{"compound": "orthorhombic ZnBa4Si3", "space_group": "Pmm2", "method": "r²SCAN", "density [g/cm³]": 4.40, "energy above competing phases [meV/atom]": 50, "cohesive energy [eV/atom]": 3.38, "states at Fermi level [per eV per atom]": 0.28}
{"compound": "cubic Zn3CaO4", "space_group": "Pm-3m", "method": "r²SCAN", "density [g/cm³]": 5.79, "energy above competing phases [meV/atom]": 174, "cohesive energy [eV/atom]": 4.09}
{"compound": "NbPt", "space_group": "Pmma", "method": "r²SCAN", "density [g/cm³]": 14.68, "energy above competing phases [meV/atom]": 18, "cohesive energy [eV/atom]": 6.75, "states at Fermi level [per eV per atom]": 0.54}
{"compound": "rhombohedral PrBa2SbO6", "space_group": "R-3", "measured": "PrBa2SbO6 (Fm-3m): density = 6.676 g/cm³", "method": "r²SCAN", "density [g/cm³]": 6.57, "energy above competing phases [meV/atom]": -82}
{"compound": "monoclinic Ho3Sr2Te6", "space_group": "C2/m", "method": "r²SCAN", "density [g/cm³]": 6.22, "energy above competing phases [meV/atom]": 13, "states at Fermi level [per eV per atom]": 0.30}
{"compound": "monoclinic Sn4Mg7La3", "space_group": "C2/m", "method": "r²SCAN+rVV10", "density [g/cm³]": 4.85, "energy above competing phases [meV/atom]": 10, "cohesive energy [eV/atom]": 3.33, "states at Fermi level [per eV per atom]": 0.29}
{"compound": "Zr7OsPd16Ga8", "space_group": "Fm-3m", "method": "r²SCAN", "density [g/cm³]": 9.87, "energy above competing phases [meV/atom]": 140, "cohesive energy [eV/atom]": 4.88, "states at Fermi level [per eV per atom]": 0.65}
{"compound": "monoclinic VSc16Ca7Se32", "space_group": "C2/m", "method": "HSEsol", "density [g/cm³]": 4.36, "energy above competing phases [meV/atom]": 21}
{"compound": "orthorhombic Ge2SiS6", "space_group": "Ibam", "method": "r²SCAN+rVV10", "density [g/cm³]": 2.88, "energy above competing phases [meV/atom]": 47, "cohesive energy [eV/atom]": 3.96}
{"compound": "pyrochlore Ti2Er2O7", "measured": "density = 7000 kg/m³", "method": "r²SCAN+rVV10", "density [g/cm³]": 7.19, "energy above competing phases [meV/atom]": -17}
{"compound": "orthorhombic Zr3BN", "space_group": "Cmcm", "method": "r²SCAN", "density [g/cm³]": 6.60, "energy above competing phases [meV/atom]": 74, "cohesive energy [eV/atom]": 6.68, "states at Fermi level [per eV per atom]": 0.54}
{"compound": "orthorhombic Ta10Si6N", "space_group": "Pmma", "system": "non-spin-polarized", "method": "r²SCAN", "density [g/cm³]": 12.93, "cohesive energy [eV/atom]": 7.27, "states at Fermi level [per eV per atom]": 0.473}
{"compound": "Ni3IrGe2", "space_group": "Pmc21", "method": "r²SCAN", "density [g/cm³]": 11.48, "energy above competing phases [meV/atom]": 32, "cohesive energy [eV/atom]": 5.05, "states at Fermi level [per eV per atom]": 0.30}
{"compound": "orthorhombic GaLa2Te", "space_group": "Cmcm", "method": "r²SCAN", "density [g/cm³]": 6.25, "energy above competing phases [meV/atom]": 34, "cohesive energy [eV/atom]": 4.50, "states at Fermi level [per eV per atom]": 0.36}
{"compound": "orthorhombic Bi2Pb2Pr5", "space_group": "Cmce", "method": "r²SCAN", "density [g/cm³]": 8.47, "energy above competing phases [meV/atom]": 8, "states at Fermi level [per eV per atom]": 0.74}
{"compound": "In32IrS31", "space_group": "Cm", "method": "r²SCAN", "density [g/cm³]": 5.23, "energy above competing phases [meV/atom]": 46, "cohesive energy [eV/atom]": 3.39, "states at Fermi level [per eV per atom]": 0.00}